Compound & Space group & System & Method & Remark & Result & experimental value \\
\hline
ordered PtHg$_{0.25}$Zn$_{0.75}$ & P4/nmm, no. 129 & - & r2SCAN meta-GGA & - & energy of formation -0.45 eV/atom & - \\
Aurivillius-phase W$_{2}$Bi$_{2}$O$_{9}$ & Pbcn, no. 60 & (310) facet & r2SCAN meta-GGA & - & ionization energy 7.32 eV & - \\
delafossite CuAlO2 & R-3m & temperature: 300, grain: 20, mass of: Al, mass: 45.0 & Boltzmann equation in r²SCAN+U, with Al's mass set to 45 & - & mean lattice thermal conductivity at 300 K by the Boltzmann equation in r2SCAN+U, with one element's mass changed 55.11 W/(m K); lattice thermal conductivity in its best direction at 300 K by the Boltzmann equation in r2SCAN+U, with one element's mass changed 72.88 W/(m K); lattice thermal conductivity in its worst direction at 300 K by the Boltzmann equation in r2SCAN+U, with one element's mass changed 46.22 W/(m K); ratio of the best direction's lattice thermal conductivity to the worst's at 300 K by the Boltzmann equation in r2SCAN+U, with one element's mass changed 1.58; mean lattice thermal conductivity with one isotope of each element at 300 K by the Boltzmann equation in r2SCAN+U, with one element's mass changed 55.71 W/(m K); mean width of the phonons, as a share of their frequency, at 300 K by the Boltzmann equation in r2SCAN+U, with one element's mass changed 1.79 % & - \\
Nb$_{2}$HgO$_{6}$ & Pbcn, no. 60 & - & HSE06 hybrid DFT & - & theoretical least direct gap 4.31 eV; theoretical band gap with spin-orbit coupling 4.26 eV & - \\
Nb2H3 & Fdd2 & spin-orbit: if heavy & r²SCAN with the coupling to phonons & - & Sommerfeld coefficient γ in r2SCAN, with any correction for spin-orbit coupling 8.93 mJ/(mol K²) & - \\
CrMg$_{3}$Na$_{6}$Si$_{2}$O$_{12}$ & P1, no. 1 & - & r²SCAN+U & - & bulk modulus 77 GPa & - \\
V$_{2}$NiO$_{6}$ & C2/m, no. 12 & - & r²SCAN+U & the magnetic order is undecided & net moment 0.00 μB/atom & - \\
CuSO$_{4}$ & Pnma, no. 62 & temperature: 300 & Boltzmann equation in r²SCAN+U & without scattering by spins & mean lattice thermal conductivity at 300 K by the Boltzmann equation in r2SCAN+U 2.28 W/(m K); lattice thermal conductivity in r2SCAN+U at 300 K in the worst direction 2.03 W/(m K); ratio of the lattice thermal conductivity in r2SCAN+U at 300 K in the best direction to that in the worst 1.3 & - \\
PtMnO$_{4}$ & P2/c, no. 13 & - & r²SCAN+U & - & largest atomic moment 2.58 μB; magnetisation 0.00 T; lead of parallel spins over the best other order -8 meV per magnetic atom & - \\
PtMnBiO$_{5}$ & Pbam, no. 55 & - & r2SCAN meta-GGA & - & largest atomic moment 3.20 μB; magnetisation 0.00 T; lead of parallel spins over the best other order -31 meV per magnetic atom & - \\
Sr$_{2}$InO$_{4}$H$_{3}$ & R3m, no. 160 & gap: G0W0 & G0W0@r²SCAN & - & theoretical least direct gap by G0W0, before the exciton 3.19 eV & - \\
Cu$_{7}$Ge$_{2}$ & P$\bar{6}$2m, no. 189 & (10$\bar{1}$0) facet & DFT (PBEsol) & - & work function 4.60 eV & - \\
Ca5Al6O14 & Cmc21 & - & r2SCAN meta-GGA & - & density 3.06 g/cm³; energy above competing phases 0 meV/atom; cohesive energy 6.18 eV/atom & density = 3067 kg/m³ (X-ray density) \\
TiGeF$_{6}$ & Cc, no. 9 & (010) facet & r2SCAN meta-GGA & - & surface energy 0.10 J/m2 & - \\
Ru2NbGe & Fm-3m & - & DFT (PBEsol) & - & density 10.58 g/cm³; energy above competing phases 91 meV/atom; states at Fermi level 1.49 per eV per atom & - \\
Cs$_{2}$BiVO$_{6}$ & P2$_{1}$2$_{1}$2$_{1}$, no. 19 & - & r2SCAN meta-GGA & - & theoretical band gap 3.17 eV & - \\